{"formula": "MgYScAl", "sg": "F-43m", "xc": "PET-OMAD-S (machine-learned potential)", "remark": "without LO-TO splitting", "highest zone-center phonon frequency [cm⁻¹]": 257}
{"formula": "LaBiTe", "sg": "Pnma", "xc": "DFT (PBEsol)", "remark": "without LO-TO splitting", "highest zone-center phonon frequency [cm⁻¹]": 144}
{"formula": "FeCo5Pd", "sg": "R3m", "xc": "MACE-MPA-0 (machine-learned potential)", "remark": "without LO-TO splitting", "highest zone-center phonon frequency [cm⁻¹]": 236}
{"formula": "AgRb₅As₂", "sg": "R-3m, rhombohedral", "xc": "DFT (PBEsol)", "remark": "without LO-TO splitting", "highest zone-center phonon frequency [cm⁻¹]": 208}